Computed values

Within HSE06, LiZnPO4 (R3) is found to have a calculated band gap of 6.26 eV.